Simulation summary

We ran r²SCAN on an In atom (with a share of the trapped electrons; neighbours O at 2.07, 2.19, 2.24 and 2.34 Å; nearest metal In at 2.98 Å; 3.42 Å from the defect) at an O vacancy holding one H (charge -1; as H on metal; the missing O was bonded to 2 In and 1 Zn; nearest metals Zn at 1.8 Å, In at 2.1 Å, In at 2.3 Å, In at 3.3 Å and In at 3.4 Å) in In-Ga-Zn oxide (amorphous, 2:1:3 metal atomic ratio) (remark: not checked against measurements; a learned potential made the glass; metals trap two of the electrons, and in HSE06 such forms are almost never as stable as charge +1; includes a lasting rearrangement of the glass; without the cell's charged background, about 0.2 eV higher per unit of positive charge; with the core hole its sign may differ) and found that its ΔEB(In 1s, initial state) with respect to the pristine-film In average is 0.20 eV and its initial-state In 1s core-level shift (CLS) from the same atom's binding energy in the pristine structure is 0.34 eV. We ran r²SCAN on an In atom (bonded to 6 O; to 5 O without the defect; 2.63 Å from the defect) at interstitial H (charge -1; as a hydroxyl; nearest metals Zn at 2.4 Å, In at 2.6 Å, In at 2.7 Å, In at 2.7 Å and In at 2.8 Å) in In-Ga-Zn oxide (amorphous, 5:1:3 metal atomic ratio) (remark: not checked against measurements; a learned potential made the glass; it may ionize in a larger cell; metals trap two of the electrons, and in HSE06 such forms are almost never as stable as charge +1; without the cell's charged background, about 0.2 eV higher per unit of positive charge; with the core hole its sign may differ) and found that its ΔEB(In 1s, initial state) with respect to the pristine-film In average is -0.24 eV and its initial-state In 1s core-level shift (CLS) from the same atom's binding energy in the pristine structure is -0.39 eV. When an In atom (bonded to 6 O; 2.75 Å from the defect) at an O vacancy (charge 0; the missing O was bonded to 3 In and 1 Ga; nearest metals Ga at 1.7 Å, In at 2.0 Å, In at 2.5 Å, In at 2.7 Å and In at 3.2 Å) in amorphous In-Ga oxide (In:Ga = 1:1) is calculated with r²SCAN (remark: not checked against measurements; a learned potential made the glass; it may ionize in a larger cell; with the core hole its sign may differ), the ΔEB(In 1s, initial state) with respect to the pristine-film In average is -0.22 eV and the initial-state In 1s core-level shift (CLS) from the same atom's binding energy in the pristine structure is -0.02 eV. We ran r²SCAN on an In atom (bonded to 4 O and 1 H; to 5 O without the defect; 1.91 Å from the defect) at an O vacancy holding one H (charge +1; as H on metal; the missing O was bonded to 1 In, 2 Ga and 1 Zn; nearest metals Zn at 2.0 Å, Ga at 2.2 Å, In at 2.3 Å, Zn at 3.3 Å and Ga at 3.4 Å) in glassy InGaZnO4 (remark: not checked against measurements; a learned potential made the glass; includes a lasting rearrangement of the glass; without the cell's charged background, about 0.2 eV higher per unit of positive charge; with the core hole its sign may differ) and found that its ΔEB(In 1s, initial state) with respect to the pristine-film In average is 0.04 eV and its initial-state In 1s core-level shift (CLS) from the same atom's binding energy in the pristine structure is 0.03 eV. We ran r²SCAN on an In atom (bonded to 5 O; 2.89 Å from the defect) at an O vacancy holding two H (charge 0; as two H on metals; the missing O was bonded to 1 Ga and 3 Zn; nearest metals Zn at 2.0 Å, Zn at 2.1 Å, Ga at 2.6 Å, Zn at 2.8 Å and Zn at 3.3 Å) in amorphous In-Ga-Zn oxide (In:Ga:Zn = 1:3:6) (remark: not checked against measurements; a learned potential made the glass; with the core hole its sign may differ) and found that its ΔEB(In 1s, initial state) with respect to the pristine-film In average is -0.30 eV and its initial-state In 1s core-level shift (CLS) from the same atom's binding energy in the pristine structure is -0.51 eV. When an In atom (bonded to 5 O; 3.49 Å from the defect) at an O vacancy holding one H (charge -1; as H on metal; the missing O was bonded to 3 In; nearest metals In at 2.1 Å, In at 2.1 Å, In at 2.3 Å, In at 3.5 Å and Zn at 3.5 Å) in amorphous indium-zinc oxide (1:5 In:Zn) is calculated with r²SCAN (remark: not checked against measurements; a learned potential made the glass; it may ionize in a larger cell; metals trap two of the electrons, and in HSE06 such forms are almost never as stable as charge +1; without the cell's charged background, about 0.2 eV higher per unit of positive charge; with the core hole its sign may differ), the ΔEB(In 1s, initial state) with respect to the pristine-film In average is -0.19 eV and the initial-state In 1s core-level shift (CLS) from the same atom's binding energy in the pristine structure is -0.10 eV. We ran r²SCAN on an In atom (bonded to 5 O; 3.89 Å from the defect) at interstitial H (charge -1; as H on metal; nearest metals Ga at 1.8 Å, In at 2.1 Å, Zn at 2.6 Å, Zn at 2.7 Å and In at 3.0 Å) in In-Ga-Zn oxide (amorphous, 2:1:1 metal atomic ratio) (remark: not checked against measurements; a learned potential made the glass; usually not the lowest form at this charge; without the cell's charged background, about 0.2 eV higher per unit of positive charge; with the core hole its sign may differ) and found that its ΔEB(In 1s, initial state) with respect to the pristine-film In average is 0.13 eV and its initial-state In 1s core-level shift (CLS) from the same atom's binding energy in the pristine structure is 0.00 eV. We ran r²SCAN on an In atom (bonded to 5 O; 3.48 Å from the defect) at an O vacancy (charge +2; the missing O was bonded to 2 In and 1 Ga; nearest metals In at 2.5 Å, In at 2.6 Å, Ga at 2.9 Å, Ga at 3.1 Å and In at 3.5 Å) in amorphous indium-gallium oxide (3:1 In:Ga) (remark: not checked against measurements; a learned potential made the glass; without the cell's charged background, about 0.2 eV higher per unit of positive charge; with the core hole its sign may differ) and found that its ΔEB(In 1s, initial state) with respect to the pristine-film In average is 0.19 eV and its initial-state In 1s core-level shift (CLS) from the same atom's binding energy in the pristine structure is 0.21 eV. We ran r²SCAN on an In atom (bonded to 6 O; 2.62 Å from the defect) at interstitial H (charge -1; as H on metal; nearest metals In at 1.8 Å, In at 2.6 Å, In at 2.7 Å, In at 3.0 Å and In at 3.1 Å) in amorphous indium-zinc oxide (5:1 In:Zn) (remark: not checked against measurements; a learned potential made the glass; usually not the lowest form at this charge; without the cell's charged background, about 0.2 eV higher per unit of positive charge; with the core hole its sign may differ) and found that its ΔEB(In 1s, initial state) with respect to the pristine-film In average is -0.28 eV and its initial-state In 1s core-level shift (CLS) from the same atom's binding energy in the pristine structure is 0.17 eV. We ran r²SCAN on an In atom (neighbours O at 2.03, 2.14, 2.15, 2.15 and 2.35 Å; nearest metal Zn at 3.01 Å; 2.36 Å from the defect) at an O vacancy (charge +2; the missing O was bonded to 3 In and 1 Zn; nearest metals In at 2.4 Å, In at 2.4 Å, In at 2.4 Å, Zn at 2.9 Å and In at 3.2 Å) in amorphous In-Ga-Zn oxide (In:Ga:Zn = 3:1:2) (remark: not checked against measurements; a learned potential made the glass; without the cell's charged background, about 0.2 eV higher per unit of positive charge; with the core hole its sign may differ) and found that its ΔEB(In 1s, initial state) with respect to the pristine-film In average is 0.46 eV and its initial-state In 1s core-level shift (CLS) from the same atom's binding energy in the pristine structure is 0.74 eV. We ran r²SCAN on an In atom (bonded to 6 O; 2.78 Å from the defect) at interstitial H (charge -1; as a hydroxyl; nearest metals Zn at 2.4 Å, In at 2.7 Å, In at 2.8 Å, Ga at 2.8 Å and Ga at 3.0 Å) in In-Ga-Zn oxide (amorphous, 1:3:2 metal atomic ratio) (remark: not checked against measurements; a learned potential made the glass; it may ionize in a larger cell; metals trap two of the electrons, and in HSE06 such forms are almost never as stable as charge +1; without the cell's charged background, about 0.2 eV higher per unit of positive charge; with the core hole its sign may differ) and found that its ΔEB(In 1s, initial state) with respect to the pristine-film In average is -0.18 eV and its initial-state In 1s core-level shift (CLS) from the same atom's binding energy in the pristine structure is -0.03 eV. We ran r²SCAN on an In atom (bonded to 6 O; 3.81 Å from the defect) at interstitial H (charge +1; as a hydroxyl; nearest metals In at 2.6 Å, In at 2.6 Å, Ga at 2.7 Å, In at 3.1 Å and Zn at 3.2 Å) in amorphous In-Ga-Zn oxide (In:Ga:Zn = 10:1:1) (remark: not checked against measurements; a learned potential made the glass; without the cell's charged background, about 0.2 eV higher per unit of positive charge; with the core hole its sign may differ) and found that its ΔEB(In 1s, initial state) with respect to the pristine-film In average is 0.00 eV and its initial-state In 1s core-level shift (CLS) from the same atom's binding energy in the pristine structure is 0.03 eV. We ran r²SCAN on an In atom (bonded to 4 O; to 5 O without the defect; 2.88 Å from the defect) at an O vacancy holding two H (charge +2; as one H on metal and a hydroxyl; the missing O was bonded to 3 In and 1 Zn; nearest metals Zn at 1.9 Å, In at 2.0 Å, In at 2.3 Å, In at 2.9 Å and Zn at 3.7 Å) in In-Ga-Zn oxide (amorphous, 1:1:2 metal atomic ratio) (remark: not checked against measurements; a learned potential made the glass; without the cell's charged background, about 0.2 eV higher per unit of positive charge; with the core hole its sign may differ) and found that its ΔEB(In 1s, initial state) with respect to the pristine-film In average is 0.88 eV and its initial-state In 1s core-level shift (CLS) from the same atom's binding energy in the pristine structure is 0.48 eV. We ran r²SCAN on an In atom (bonded to 6 O; 3.96 Å from the defect) at an O vacancy holding one H (charge +1; as H on metal; the missing O was bonded to 1 In and 3 Zn; nearest metals Zn at 1.9 Å, In at 1.9 Å, Zn at 2.1 Å, Zn at 2.6 Å and Zn at 3.3 Å) in amorphous indium-zinc oxide (1:1 In:Zn) (remark: not checked against measurements; a learned potential made the glass; without the cell's charged background, about 0.2 eV higher per unit of positive charge; with the core hole its sign may differ) and found that its ΔEB(In 1s, initial state) with respect to the pristine-film In average is -0.46 eV and its initial-state In 1s core-level shift (CLS) from the same atom's binding energy in the pristine structure is -0.09 eV. When an In atom (bonded to 6 O; 2.46 Å from the defect) at interstitial H (charge -1; as a hydroxyl; nearest metals In at 2.3 Å, Zn at 2.4 Å, In at 2.5 Å, Zn at 2.5 Å and In at 2.7 Å) in In-Ga-Zn oxide (amorphous, 4:1:1 metal atomic ratio) is calculated with r²SCAN (remark: not checked against measurements; a learned potential made the glass; it may ionize in a larger cell; metals trap two of the electrons, and in HSE06 such forms are almost never as stable as charge +1; without the cell's charged background, about 0.2 eV higher per unit of positive charge; with the core hole its sign may differ), the ΔEB(In 1s, initial state) with respect to the pristine-film In average is 0.10 eV and the initial-state In 1s core-level shift (CLS) from the same atom's binding energy in the pristine structure is -0.07 eV. We ran r²SCAN on an In atom (bonded to 5 O; 2.74 Å from the defect) at interstitial H (charge -1; as H on metal; nearest metals Ga at 1.6 Å, In at 2.7 Å, Zn at 2.8 Å, In at 3.1 Å and Ga at 3.5 Å) in amorphous In-Ga-Zn oxide (In:Ga:Zn = 2:2:1) (remark: not checked against measurements; a learned potential made the glass; usually not the lowest form at this charge; includes a lasting rearrangement of the glass; without the cell's charged background, about 0.2 eV higher per unit of positive charge; with the core hole its sign may differ) and found that its ΔEB(In 1s, initial state) with respect to the pristine-film In average is 0.41 eV and its initial-state In 1s core-level shift (CLS) from the same atom's binding energy in the pristine structure is -0.04 eV.